ordered Mg0.125Cd0.75Zn0.125Se [P-42m], neutral V_Cd (site 1 of 3), 32-atom cell, from the pure elements; r2SCAN meta-GGA; ΔEf: 4.00 eV
α-MoB2 [P6/mmm], neutral Mo vacancy, 24-atom cell, Mo-rich; r2SCAN+rVV10 (remark: doubtful: it includes the strain energy of another functional's geometry); ΔEf: 0.07 eV
InMnGaF6 [P312], neutral Li interstitial, 27-atom cell, from the pure elements; OFR2 (remark: doubtful: it includes the strain energy of another functional's geometry); ΔEf: -0.71 eV
La4SbP2Se [P2/m], neutral P-on-Sb antisite, 32-atom cell, from the pure elements; SevenNet-0 (machine-learned potential); ΔEf: -0.63 eV
CaCu2P2 [I4/mmm], neutral Cu vacancy, 25-atom cell, from the pure elements; DFT (PBEsol); ΔEf: -0.04 eV
RbIn4 [I4/mmm], neutral V_In (5-fold site), 25-atom cell, In-rich; DFT (PBEsol); ΔEf: 1.11 eV
In3Ga2AlAs6 [Pm], neutral As-on-Ga antisite (site 1 of 2), 24-atom cell, from the pure elements; PET-OMAD-S (machine-learned potential); ΔEf: 1.59 eV
ordered Ga2.5Al1.5N3As [P3m1], neutral V_As (next to 4 Ga), 48-atom cell, from the pure elements; r2SCAN meta-GGA; ΔEf: -2.17 eV
MgPd4Sb [C2/m], neutral Sb_Pd (next to 3 Mg, 7 Pd and 2 Sb), 36-atom cell, from the pure elements; optB88-vdW (remark: doubtful: it includes the strain energy of another functional's geometry); ΔEf: 1.44 eV
Sr2Au4AgSn3 [P-4m2], neutral V_Au (site 2 of 3), 30-atom cell, from the pure elements; DFT-LDA (remark: doubtful: it includes the strain energy of another functional's geometry); ΔEf: 0.98 eV
Sr2Au3CuGa4 [C222], neutral N_i, 30-atom cell, from the pure elements; AM05 (remark: doubtful: it includes the strain energy of another functional's geometry); ΔEf: 0.19 eV
MgPt4PdSb [P4/mmm], neutral Sb_Pd, 28-atom cell, from the pure elements; PET-MAD-S 1.6 (machine-learned potential); ΔEf: 0.37 eV
Mg2Cd3HgS6 [Cm], neutral S vacancy (next to 3 Cd and 1 Mg), 36-atom cell, from the pure elements; HSE06 hybrid DFT; ΔEf: 3.02 eV
Nb4Ir3Rh [Pmmm], neutral B_i, 32-atom cell, from the pure elements; SOGGA (remark: doubtful: it includes the strain energy of another functional's geometry); ΔEf: -0.35 eV
CsNaHgTe2 [I-4m2], neutral Na-on-Hg antisite, 45-atom cell, from the pure elements; DFT-LDA (remark: doubtful: it includes the strain energy of another functional's geometry); ΔEf: -0.39 eV
Ti5TaC5 [P-1], neutral C vacancy (site 3 of 3), 33-atom cell, from the pure elements; HSE06 hybrid DFT (remark: doubtful: it includes the strain energy of another functional's geometry); ΔEf: 1.24 eV